Pd2Au (Pnma, No. 62), element: Au
functional: r2SCAN, harmonic
r2SCAN rms vibrational amplitude of Au per Cartesian direction at 298 K: 0.077 angstrom